Within r2SCAN, rhombohedral AlAu$_4$Mg$_2$Sc [R-3m] is found to have a real permittivity ε′ at 633 nm of -12 and an imaginary dielectric function ε$_2$(633 nm) of 17.
Within r2SCAN, orthorhombic SnNi$_3$La$_4$ [Pmm2] is found to have a real permittivity ε′ at 633 nm of 0.93 and an imaginary dielectric function ε$_2$(633 nm) of 21.
cubic SnRhCoSc [F-43m] was studied in r2SCAN, where its real permittivity ε′ at 633 nm equals 6.5 and its imaginary dielectric function ε$_2$(633 nm) equals 15.
orthorhombic Zn$_3$Pt$_4$Ti [Pmma] was studied in r2SCAN, where its real permittivity ε′ at 633 nm equals 0.76 and its imaginary dielectric function ε$_2$(633 nm) equals 21.
orthorhombic Y$_3$LaSb$_4$ [Cmmm] was studied in r²SCAN+rVV10, where its real permittivity ε′ at 633 nm equals 8.9 and its imaginary dielectric function ε$_2$(633 nm) equals 11.
cubic RuTa$_{15}$ [Pm-3m] was studied in r2SCAN, where its real permittivity ε′ at 633 nm equals -2.2 and its imaginary dielectric function ε$_2$(633 nm) equals 14.
Ca4Ag3Zn [Pmm2] was studied in r2SCAN, where its real permittivity ε′ at 633 nm equals -10 and its imaginary dielectric function ε$_2$(633 nm) equals 10.
Within r2SCAN, trigonal Ga$_3$ZnY$_2$ [P3m1] is found to have a real permittivity ε′ at 633 nm of 6.6 and an imaginary dielectric function ε$_2$(633 nm) of 21.